## bare Pt(111) substrate, ordered monolayer of the thiol C6H5F9S (R-SH → RS* + ½ H2, R = 1H,1H,2H,2H-perfluorohexyl), 2.5 molecules/nm², 1 per cell
BEEF-vdW on rev-vdW-DF2 geometries results
remark: not checked against measurements
energy change per molecule on reaction of the gas with the uncoated surface (negative if energy is released): -1.62 eV
work function of the surface without the monolayer: 5.92 eV

## amorphous In-Ga-Zn oxide (In:Ga:Zn = 2:1:3), nearest metal to an H on metal at interstitial H (charge -1)
r2SCAN ΔSCF results
remark: not checked against measurements; a learned potential made the glass; without the cell's charged background, about 0.2 eV higher per unit of positive charge; some sites include a lasting rearrangement of the glass; most sites probably have a lower form
Ga 2p ⟨ΔEb⟩ over 5 Ga sites (zero at the mean Ga binding energy of the film without defects): -0.18 eV
Ga 2p BE shift vs. the defect-free film's Ga mean (lowest of 5 Ga sites): -0.42 eV
Ga 2p binding energy minus its mean over Ga atoms in the defect-free film, highest of 5 sites where the atom in question is Ga: 0.28 eV
In 3d ⟨ΔEb⟩ over 6 In sites (zero at the mean In binding energy of the film without defects): -0.15 eV
In 3d BE shift vs. the defect-free film's In mean (lowest of 6 In sites): -0.31 eV
In 3d binding energy minus its mean over In atoms in the defect-free film, highest of 6 sites where the atom in question is In: 0.01 eV

## reaction Si(CH3)2(OCH(CH2N(CH3)2)(CH3))* → Si(CH3)(OCH(CH2N(CH3)2)(CH3))* + CH3* on Ni(111)
RPBE//rev-vdW-DF2 results
remark: not checked against measurements
reaction energy relative to isolated adsorbed species, without coadsorbate interactions: 0.02 eV

## HfZrO4 (space group Pc), C on O's site next to Ti on Hf's site, polar orthorhombic phase, Hf and Zr in alternate (001) planes, charge -2, on the O site with 2 Hf at 2.12 to 2.24 Å and 2 Zr at 2.15 to 2.26 Å, atom: Zr with 6 O at 2.09 to 2.27 Å and 1 C at 2.16 Å, 2.2 Å from the defect
r2SCAN results
ground-state Bader charge of Zr: 2.50 e
Δq_Bader(Zr) relative to the pristine bulk: -0.17 e

## amino-functionalized (001) facet of monoclinic-phase HfO2, carrying 3.8 NH2 bridges and 3.8 OH bridges per nm², surface Hf atom (bonded to 6 O, and to F of the adsorbate; 1.6 Å below the adsorbate-free surface's top heavy atom) beside reacted WF6 (split into F5H2NW (with NH2 from the slab, on Hf and O) and F (on Hf)), adsorbed at a surface density of 0.95 × 10¹⁴ per cm²
r2SCAN+rVV10 results
remark: the surface is metastable, as it has a lower form; other products may be lower
shortest Hf-O bond distance: 2.01 Å
length of the longest hafnium–oxygen bond: 2.23 Å
bond length between surface Hf and adsorbate F: 2.13 Å

## RhSi (space group Pnma), diffusion of interstitial bromine, kick-out configuration with Br in place of Si at the energy minimum, transport along the fastest axis [010], HBr/H2 atmosphere with 1 bar of each gas, hypothetical dilute solution with no compound forming
PBEsol + harmonic transition-state theory on rescaled r2SCAN geometries and vibrations results
remark: not checked against measurements; the lowest interstitial has a host atom off its site, which may take a high barrier to reach; the small cell strains the interstitial, raising its energy; the small cell strains the saddle, raising its energy; a lower path may have been missed
log10 P (permeability in atoms/m/s, T = 100 °C): -92.0
log10 P (permeability in atoms/m/s, T = 400 °C): -43.5
log10 P (permeability in atoms/m/s, T = 800 °C): -20.9

## amorphous InGaZnO4 with one O atom replaced by F, nearest neighbors of the original O atom: Ga (1.90 Å), Zn (2.13 Å), In (2.18 Å), In (2.25 Å), EF = EC, vs. ½F2 and ½O2
DD-PBE0 results
remark: a learned potential made the glass; not checked against measurements; one site in one model
defect formation energy E^f[X^q] for q = +1: -0.38 eV

## the C40 VSi2(0001) / 4 atomic planes of hcp Ru(0001) / C40 VSi2(0001) junction, listed from the bottom up, matched at 1:3:1 surface cells, strained by up to 2.2%, close-packed rows parallel
LAK + Landauer transport results
remark: the same calculation in r2SCAN missed its lab check on sharp joins of pure metals; an idealized interface
specific resistance: 4.21 fΩ m²
Landauer G/A: 0.1441 ×10¹⁵ S/m²

## adsorbate-free Cu(111), surface Cu atom (bonded to 9 Cu, and to Cl and Ge of the adsorbate; 0.1 Å above the adsorbate-free surface's top heavy atom; one of 2 alike) beside intact adsorbed GeCl2, adsorbed at a surface density of 1.14 × 10¹⁴ per cm²
r2SCAN ΔSCF on r2SCAN+rVV10 geometries results
remark: its lab check passed, but had no case like this; at best metastable, as a reacted form is lower
EB(Cu 2p3/2) (EF = 0, calibrated to one experimental line): 932.72 eV
Cu 2p3/2 binding energy shift relative to the substrate peak: -0.08 eV
Cu 2p3/2 initial-state shift vs. the substrate line: -0.08 eV
ΔBE_final(Cu 2p3/2) vs. substrate peak: 0.00 eV

## β-Si3N4, carbon-hafnium pair (C_Si–Hf_Si), spin state with total moment 1 μB for defect charge -1 and 0 μB for defect charge -2
DD-r2SCAN results
remark: it has rearranged away from the named sites; the carrier changes its orbital on the way; one vibration describes it poorly; such barriers missed their lab check, and real ones can be far lower
classical barrier for electron capture at charge state -1 (configuration-coordinate diagram): 0.31 eV
Marcus activation energy for electron capture by the defect in charge state -1: 0.00 eV
Marcus barrier for valence-band hole capture by the -2 charge state: 0.39 eV

## surface reaction SiH3Cl_ad → SiH2Cl_ad + H_ad on Si-terminated NbSi2(10-12) in the presence of 16.3 coadsorbed F per nm², A = 1.53 nm²
RPBE//rev-vdW-DF2 results
remark: the layer has a lower arrangement that the search missed; the surface itself rearranges; the layer rearranges into a lower form than its reference; may include a further rebuilding of the surface; only an estimate, as no saddle converged
transition-state energy relative to the gas-phase reactant: 2.07 eV
transition-state energy relative to that on the clean surface, both referenced to the gas phase: 2.26 eV

## vacancy on the Ga site near the interface of SiO2 and GaN (1-100), depth 1.5 Å in GaN from interface 2, 4 N nearest neighbours
HSE06 results
remark: one site in one model; this method missed its lab check
effective electron correlation energy, U_eff, of the defect in charge state -1: 0.43 eV

## transition state for gas-phase ligand exchange between BBr(CH3)2 and Al(CH3)3 to give B(CH3)3 and Al(CH3)2Br, singlet pathway
ωB97X-D3(BJ) results
B···Br separation in the bond undergoing cleavage: 2.03 Å
Mayer bond order for the B-Br bond being cleaved: 0.94
Al···C separation in the bond undergoing cleavage: 2.00 Å
Mayer bond order for the Al-C bond being cleaved: 0.91
forming B–C bond length: 2.52 Å
Mayer bond order of the forming B-C bond: 0.19

## bare Si0.5Ge0.5(100) slab with surface dimers buckled in a p(2 × 2) pattern, surface Si atom (bonded to 3 Ge, and to N of the adsorbate; 0.4 Å below the adsorbate-free surface's top heavy atom) beside reacted Sn(NMe2)4 (split into C6H18N3Sn (on Ge and Si) and C2H6N (on Si)), adsorbed at a surface density of 0.82 × 10¹⁴ per cm²
r2SCAN+rVV10 results
remark: one random arrangement of the alloy; other products may be lower
shortest Si-Ge bond distance: 2.39 Å
length of the longest silicon–germanium bond: 2.44 Å
bond length between surface Si and adsorbate N: 1.74 Å

## alpha-Al2O3 (space group R-3c), Hg on Al's site, charge +1, spin 1, about C3 symmetry, nucleus: Al with 6 O at 1.83 to 2.03 Å, 2.82 Å from the atom with the most spin
r2SCAN on HSE06 geometries results
quadrupole coupling constant CQ(²⁷Al): 5.22 MHz
Voronoi spin population of the atom: -0.005 electrons

## ZrSiO4 (space group I41/amd), Y on Zr's site, net spin 2 μB at charge +1 and 1 μB at charge 0
HSE06 results
(1+/0) defect level above the top of the valence band: 0.05 eV
(1+/0) defect level below the bottom of the conduction band: 6.41 eV

## Hf2Si2O5N2 glass, reaction Hf-N + H2 → Hf-H + H-N of one molecule with one Hf-N bond, at the bond giving the lowest saddle point located
PBE0-D3(BJ) on r2SCAN+rVV10 geometries results
remark: barely checked against measurements; a learned potential made the glass; probably about 0.2 eV too low, to judge by coupled cluster on molecules; the search is unsure in glasses with a metal; not counting bonds whose product is barely a minimum; the attacked bond doesn't fully break
E_act with respect to the molecule's most favorable state next to the bond: 0.42 eV

## BH3* → BH2* + H* on Mo(321) precovered with 3.6 N(CH3)2/nm², A = 1.11 nm²
optB88-vdW//rev-vdW-DF2 results
remark: the same calculation in rev-vdW-DF2 missed its lab check on clean surfaces' barriers; the layer rearranges into a higher form than its reference, and a lower one may exist
reverse Ea relative to isolated adsorbed products: 0.59 eV

## rutile MgF2 (space group P4_2/mnm), barium substitutional on magnesium
r2SCAN with HSE06 band edges + a polaron self-interaction correction results
remark: the host's gap may be too narrow
(1+/0) defect level above the top of the valence band: 1.91 eV
(1+/0) defect level below the bottom of the conduction band: 7.55 eV

## cubic Y2O3 (space group Ia-3), chlorine substitutional on oxygen, spin state with total moment 1 μB for defect charge 0 and 2 μB for defect charge -1
HISS results
remark: this method missed its lab check
(0/1-) defect level above the top of the valence band: 5.86 eV
(0/1-) defect level below the bottom of the conduction band: 0.56 eV

## reaction Ru(hfac)2(CO)2(g) + 17 H2(g) → Ru(s) + 6 CO(g) + 6 CH4(g) + 12 HF(g), hfac: hexafluoroacetylacetonate
RPBE//rev-vdW-DF2 results
remark: this method missed its lab check, putting depositions too far uphill
reaction energy without zero-point or thermal corrections: -10.42 eV
Gibbs free energy of reaction at 200 °C and 1 bar partial pressure of each gas: -14.87 eV
Gibbs free energy of reaction at 300 °C and 1 bar partial pressure of each gas: -16.18 eV
Gibbs free energy of reaction at 400 °C and 1 bar partial pressure of each gas: -17.43 eV

## reaction Ni(iPr-dad)2* → Ni(CH3CH(CH3)NCHCHNC(CH3)CH3)(iPr-dad)* + H* on Ni/Si-terminated NiSi(111) precovered with 0.6 iPr-dad per nm², 1.54 nm² cell, iPr-dad: 1,4-diisopropyl-1,4-diazabutadiene
rev-vdW-DF2 results
remark: this method missed its lab check on clean surfaces' barriers; any barrier to entering the layer is left out
transition-state energy relative to the gas-phase reactant: -0.18 eV

## P6₃mc phase of InN with 2.78% of its indium atoms replaced by silicon (8.9×10²⁰ cm⁻³), periodic neutral impurities, r2SCAN lattice of the undoped host, spin-orbit coupling neglected
LAK on r2SCAN geometries results
remark: not checked against measurements
EF − EC (undoped host with the same number of electrons in jellium): 1.523 eV

## amorphous Ga2O3, H atom (of a hydroxyl; nearest O at 1.006 and 1.54 Å; its O has Ga at 1.83 Å (which has 4 O), Ga at 1.94 Å (4 O)) at interstitial H (charge +1; as a hydroxyl; nearest metals Ga at 2.3 Å, Ga at 2.4 Å, Ga at 2.4 Å, Ga at 2.5 Å and Ga at 2.9 Å)
r2SCAN results
remark: such values missed their lab check, which had only other elements; a learned potential made the glass
²H quadrupole coupling C_Q (eQV_zz/h): 0.169 MHz
electric-field-gradient (EFG) asymmetry η: 0.19

## amorphous SiO2 of low density, reaction Si-O + H2 → Si-H + H-O of one molecule with one Si-O bond, at one 1.61 Å bond picked as typical, with the attacked Si bonded to 4 O, and the leaving O to 2 Si at an angle of 146° to the bond
r2SCAN+rVV10 results
remark: this method missed its lab check on reaction energies; the glass is a bond-switching model; the attacked bond doesn't fully break
energy of the product minus that of the free molecule plus the empty glass: 1.71 eV

## BeO in the layered hexagonal phase, with the layers constrained to be flat, under no external stress
r2SCAN+rVV10 results
lattice constant a: 2.684 Å
c: 5.193 Å

## diamond cubic Si, gold-germanium pair (Au_Si–Ge_Si), charge 0, spin 3/2, about C3v symmetry, nucleus: Si with 4 Si at 2.36 Å, 5.94 Å from the atom with the most spin, mean of 6 alike
DD-PBE0 on HSE06 geometries results
remark: the ground state is unsure
Voronoi spin population of the atom: 0.034 electrons

## Ru atom dissolved interstitially in amorphous ZrSiO4, charge state q = 0, lowest-energy site per supercell, averaged over supercells
r2SCAN results
remark: this method missed its lab check; a learned potential made the glass
shortest Ru–X distance (X = any atom): 2.08 Å

## bare rutile GeO2(110), ordered monolayer of the amine C12H27N (R-NH2 → RNH2*, R = dodecyl), 4.2 molecules per nm², 3 per cell
rev-vdW-DF2 results
remark: this kind of calculation missed its lab check; sensitive to the slab's thickness; not every molecule is bonded to the surface
monolayer thickness d between the uppermost atoms of the uncoated substrate and of the molecules, neglecting H: 12.7 Å

## clean (11-20)-oriented GaN surface, reaction Si2H6(g) → SiH3* + SiH3* (dissociative adsorption; SiH3 goes to the N atom and SiH3 to the Ga atom) at two bonded surface atoms (bare Ga and bare N), simulation cell of area 1.14 nm²
r2SCAN+rVV10 results
product bond length r(Si–N) for the newly formed bond: 1.72 Å
product bond length r(Si–Ga) for the newly formed bond: 2.41 Å

## MoSi2 (space group I4/mmm), vacancy-mediated antimony diffusion, replacing silicon, with a silicon-site vacancy as its partner
r2SCAN results
q_Bader(Sb) at the transition state: -0.07 e
Sb magnetic moment at the saddle point: 0 Bohr magnetons
relaxation volume ΔV_rel at the transition state: 8.5 Å³
minimum Sb-Mo distance at the transition state: 2.65 Å
minimum Sb-Si distance at the transition state: 2.68 Å

## wurtzite AlN (space group P63mc), Si on Al's site next to Y on Al's site, charge +1, C1 symmetry, atom: the defect's Si, with 4 N as neighbours
RPBE at r2SCAN's lattice results
Einstein wavenumber ν̃_E in the stiffest direction with the remaining atoms held fixed: 579 1/cm